DFT results

Formula	Space group	Functional	Second-order elastic constant C46 [GPa]
Ca2InMoO6	C2/m, no. 12	r2SCAN+U	-6.8